Relaxed structures from a DFT study of these cases:
- interstitial Ar in CoSi2 (Fm-3m); Ar takes a site of Co and pushes that atom out
- a neutral Co vacancy in CoSi2 (Fm-3m)
- Ar trapped at a vacancy of Co in CoSi2 (Fm-3m)
- a neutral Si vacancy in CoSi2 (Fm-3m)
- Ar trapped at a vacancy of Si in CoSi2 (Fm-3m)
- Ar migration by the interstitial mechanism in CoSi2 (Fm-3m); at rest Ar takes a site of Co and pushes that atom out

They can include metastable forms, forms that only their symmetry keeps from distorting, and reference structures, such as a clean host or a free molecule. Many lattices were held, and may come from another functional. Learned potentials proposed many of the starting structures, and made any amorphous part.

A supercell (1 Ar, 64 Co and 127 Si atoms), relaxed in r2SCAN:
192
Lattice="0 10.6274 10.6274 10.6274 0 10.6274 10.6274 10.6274 0" pbc="T T T"
Co 5.311 5.312 0.002
Co 7.971 7.971 0
Ar 1.336 1.337 1.341
Si 3.995 3.996 1.347
Si 6.643 6.644 1.33
Si 9.293 9.293 1.344
Co 5.343 2.68 2.681
Co 2.68 5.344 2.681
Co 10.604 7.942 2.679
Co 7.941 10.605 2.679
Si 3.995 1.347 3.996
Si 1.347 3.996 3.996
Si 3.996 3.996 3.996
Si 6.657 4.003 4.003
Si 6.64 6.641 3.981
Si 9.287 6.633 4.002
Si 4.003 6.657 4.003
Si 6.633 9.287 4.002
Si 9.286 9.286 3.993
Si 11.941 9.293 3.993
Si 9.293 11.941 3.993
Si 11.954 11.955 4.159
Co 5.312 0.002 5.312
Co 2.68 2.681 5.344
Co 7.972 2.656 5.314
Co 0.002 5.312 5.312
Co 5.324 5.324 5.324
Co 10.628 5.313 5.313
Co 7.963 7.963 5.325
Co 13.283 7.972 5.311
Co 10.604 10.604 5.342
Co 7.971 13.283 5.311
Si 6.643 1.331 6.644
Si 6.64 3.981 6.641
Si 9.287 4.002 6.633
Si 1.33 6.644 6.644
Si 3.981 6.641 6.641
Si 6.644 6.645 6.645
Si 9.302 6.64 6.64
Si 11.957 6.644 6.644
Si 4.002 9.287 6.633
Si 6.639 9.302 6.64
Si 11.96 9.29 6.649
Si 14.613 9.301 6.644
Si 6.643 11.957 6.644
Si 9.29 11.961 6.649
Si 9.3 14.613 6.644
Si 4.003 4.003 6.657
Si 9.287 9.287 6.657
Si 11.958 11.958 6.67
Si 14.618 11.95 6.65
Si 11.95 14.619 6.65
Co 10.604 2.678 7.942
Co 2.678 10.605 7.942
Co 7.971 0 7.971
Co 7.963 5.325 7.963
Co 13.283 5.31 7.972
Co -0.001 7.971 7.971
Co 5.324 7.963 7.963
Co 10.63 7.971 7.971
Co 7.971 10.63 7.972
Co 13.285 10.626 7.975
Co 5.31 13.283 7.972
Co 10.626 13.286 7.975
Co 15.941 13.283 7.973
Co 13.283 15.942 7.973
Si 9.292 1.344 9.293
Si 6.633 4.002 9.287
Si 9.286 3.994 9.286
Si 11.941 3.993 9.294
Si 4.001 6.633 9.287
Si 6.639 6.64 9.302
Si 11.96 6.649 9.29
Si 14.613 6.644 9.301
Si 9.287 6.657 9.287
Si 1.344 9.293 9.293
Si 3.993 9.286 9.286
Si 6.657 9.288 9.288
Si 9.297 9.297 9.297
Si 11.958 9.302 9.302
Si 14.612 9.296 9.296
Si 17.269 9.3 9.3
Si 3.992 11.941 9.294
Si 17.258 11.948 9.29
Si 6.649 11.961 9.291
Si 9.302 11.959 9.302
Si 11.954 11.954 9.304
Si 14.614 11.957 9.302
Si 6.643 14.613 9.301
Si 9.295 14.613 9.296
Si 11.956 14.615 9.302
Si 14.61 14.61 9.298
Si 9.3 17.269 9.3
Si 11.947 17.258 9.29
Co 7.941 2.679 10.605
Co 10.604 5.342 10.605
Co 2.678 7.942 10.605
Co 7.971 7.972 10.63
Co 13.285 7.975 10.626
Co 5.341 10.604 10.605
Co 10.625 10.625 10.625
Co 15.937 10.625 10.625
Co 7.975 13.286 10.626
Co 13.285 13.285 10.625
Co 10.625 15.937 10.625
Co 15.94 15.941 10.629
Si 9.293 3.993 11.942
Si 3.992 9.294 11.942
Si 17.258 9.29 11.948
Si 9.29 17.258 11.948
Si 11.954 4.158 11.955
Si 6.643 6.644 11.957
Si 9.29 6.649 11.961
Si 11.958 6.669 11.958
Si 14.618 6.65 11.95
Si 6.649 9.29 11.961
Si 9.302 9.302 11.959
Si 11.954 9.304 11.954
Si 14.614 9.302 11.957
Si 4.157 11.955 11.955
Si 6.669 11.958 11.958
Si 9.303 11.954 11.954
Si 11.957 11.957 11.957
Si 14.604 11.951 11.951
Si 17.247 11.957 11.957
Si 19.759 11.952 11.951
Si 6.65 14.619 11.95
Si 9.302 14.615 11.957
Si 11.951 14.605 11.951
Si 14.613 14.613 11.957
Si 17.257 14.617 11.959
Si 11.956 17.248 11.957
Si 14.616 17.258 11.959
Si 11.951 19.76 11.951
Co 7.971 5.311 13.283
Co 5.31 7.972 13.283
Co 10.626 7.975 13.286
Co 15.941 7.973 13.283
Co 7.975 10.626 13.286
Co 13.285 10.625 13.285
Co 10.625 13.285 13.285
Co 15.934 13.283 13.283
Co 21.208 13.332 13.332
Co 7.972 15.942 13.283
Co 13.283 15.935 13.283
Co 13.33 21.21 13.331
Si 9.3 6.644 14.613
Si 11.95 6.65 14.619
Si 6.643 9.301 14.613
Si 9.295 9.296 14.613
Si 11.956 9.302 14.615
Si 14.61 9.298 14.61
Si 6.65 11.95 14.619
Si 9.302 11.957 14.614
Si 11.95 11.951 14.605
Si 14.613 11.957 14.613
Si 17.257 11.959 14.617
Si 9.298 14.61 14.61
Si 11.956 14.613 14.613
Si 14.609 14.609 14.609
Si 17.269 14.612 14.612
Si 19.916 14.621 14.621
Si 11.959 17.258 14.617
Si 14.611 17.269 14.612
Si 17.266 17.267 14.611
Si 14.62 19.918 14.62
Co 13.283 7.973 15.942
Co 10.625 10.625 15.938
Co 15.94 10.629 15.941
Co 13.283 13.283 15.935
Co 15.938 15.938 15.938
Co 18.595 18.596 15.94
Si 11.956 11.957 17.248
Si 9.3 9.3 17.269
Si 11.947 9.29 17.258
Si 9.289 11.948 17.258
Si 14.616 11.959 17.258
Si 11.959 14.617 17.258
Si 14.611 14.612 17.269
Si 17.266 14.61 17.267
Si 14.61 17.266 17.267
Si 17.268 17.268 17.268
Si 19.924 17.267 17.267
Si 17.267 19.924 17.267
Co 18.595 15.94 18.596
Co 15.94 18.596 18.596
Si 11.95 11.951 19.761
Si 14.62 14.62 19.918
Si 17.266 17.267 19.924
Si 19.914 19.915 19.915
Co 13.329 13.33 21.21
Co 21.205 21.206 21.206
